DFT results

r²SCAN gives cubic Ca₄LaSr₃ (space group Im3̄m, cubic) a formation energy of 0.07 eV atom⁻¹.
PBEsol predicts that rhombohedral GeSn (space group R3̄m, rhombohedral) (remark: doubtful: it includes the strain energy of another functional's geometry) has a formation energy of 0.04 eV atom⁻¹.
PET-OMat-S (machine-learned potential) gives Mo2CoS4 (space group C2/m) a formation energy of -0.62 eV atom⁻¹.
PBE predicts that hexagonal AlGeO₄Rb (space group P6₃, hexagonal) has a formation energy of -2.27 eV atom⁻¹.
PBEsol gives cubic Cs₂F₆PbSr (space group Fm3̄m, cubic) a formation energy of -2.98 eV atom⁻¹.
PBE predicts that rhombohedral Pb₂SeTe (space group R3̄m, rhombohedral) (remark: doubtful: it includes the strain energy of another functional's geometry) has a formation energy of -0.46 eV atom⁻¹.
PBEsol predicts that MgHfO3 (space group R3c) has a formation energy of -3.21 eV atom⁻¹.
r²SCAN predicts that rhombohedral Pd₄S₅Te₃ (space group R3, rhombohedral) (remark: doubtful: it includes the strain energy of another functional's geometry) has a formation energy of -0.24 eV atom⁻¹.
PET-OMAD-S (machine-learned potential) gives orthorhombic B₃CNb₆ (space group Amm2, orthorhombic) a formation energy of -0.61 eV atom⁻¹.
LDA gives MgBe3O4 (space group P3m1) (remark: doubtful: it includes the strain energy of another functional's geometry) a formation energy of -2.93 eV atom⁻¹.
MACE-MPA-0 (machine-learned potential) gives monoclinic MoW (space group P2₁/m, monoclinic) a formation energy of 0.00 eV atom⁻¹.
PBE+rVV10L gives trigonal B₆N₃P₂Sb (space group P31m, trigonal) (remark: doubtful: it includes the strain energy of another functional's geometry) a formation energy of 0.10 eV atom⁻¹.
r2SCAN+rVV10 predicts that orthorhombic MoSi₂Ti (space group Pmn2₁, orthorhombic) (remark: doubtful: it includes the strain energy of another functional's geometry) has a formation energy of -0.54 eV atom⁻¹.
SevenNet-0 (machine-learned potential) gives orthorhombic Bi₃Ca₈O₂Sb (space group Amm2, orthorhombic) a formation energy of -1.56 eV atom⁻¹.
r²SCAN gives monoclinic Mo₂S₇SeW₂ (space group Pm, monoclinic) (remark: doubtful: it includes the strain energy of another functional's geometry) a formation energy of -0.90 eV atom⁻¹.
PBEsol gives chalcopyrite AgAlSe₂ (remark: doubtful: it includes the strain energy of another functional's geometry) a formation energy of -0.56 eV atom⁻¹.
PBEsol predicts that hexagonal LaSr (space group P6̄m2, hexagonal) has a formation energy of 0.17 eV atom⁻¹.
PBE predicts that triclinic CdK₄O₆Zn₃ (space group P1, triclinic) (remark: doubtful: it includes the strain energy of another functional's geometry) has a formation energy of -1.28 eV atom⁻¹.
PET-MAD-S 1.6 (machine-learned potential) gives Mg2Zn2H5F3 (space group Cm) a formation energy of -1.23 eV atom⁻¹.
LAK predicts that orthorhombic MgSc₃ (space group Imm2, orthorhombic) (remark: doubtful: it includes the strain energy of another functional's geometry) has a formation energy of 0.05 eV atom⁻¹.
r2SCAN+D3(BJ) predicts that monoclinic Ga₂In₂SSe₃ (space group Cm, monoclinic) has a formation energy of -0.67 eV atom⁻¹.
r²SCAN predicts that naquite (FeSi) has a formation energy of -0.27 eV atom⁻¹. When it is measured, the formation enthalpy is -19.2 kcal/mol (FeSi type).
LDA predicts that monoclinic S₃SeZn₄ (space group Cm, monoclinic) (remark: doubtful: it includes the strain energy of another functional's geometry) has a formation energy of -0.74 eV atom⁻¹.
PET-OMat-S (machine-learned potential) predicts that NaCl-type LuSe has a formation energy of -1.58 eV atom⁻¹.
SevenNet-l3i5 (machine-learned potential) predicts that Pb4HfZrSn2O12 (space group Amm2) has a formation energy of -1.94 eV atom⁻¹.
MACE-MPA-0 (machine-learned potential) predicts that trigonal AsMnSbTi (space group P3m1, trigonal) has a formation energy of -0.41 eV atom⁻¹.
PET-OMat-S+D3(BJ) (machine-learned potential) predicts that rhombohedral AsI₃ (space group R3̄, rhombohedral) has a formation energy of -0.53 eV atom⁻¹. Measurements on AsI3 (R-3) find a formation enthalpy of -58.2 kJ/mol (D0_5, trigonal, 298 K).
PET-OMat-S (machine-learned potential) predicts that trigonal CdSSeZn (space group P3m1, trigonal) has a formation energy of -0.68 eV atom⁻¹.
r²SCAN gives Na4ZnHg3As4 (space group I-42m) a formation energy of -0.32 eV atom⁻¹.
PET-OMat-S (machine-learned potential) gives monoclinic GePt₂Si (space group Pm, monoclinic) a formation energy of -0.56 eV atom⁻¹.
PET-OMAD-S (machine-learned potential) gives Ge9SnSi2 (space group Cm) a formation energy of 0.03 eV atom⁻¹.
PBE+D3(BJ) predicts that SnGeSi2O8 (space group P1) has a formation energy of -2.01 eV atom⁻¹.